First-principles data

Formula & Symmetry & Functional & E_form [eV atom⁻¹] \\
\hline
Fe3Ga3O8 & C2/m & r2SCAN+U & -1.89 \\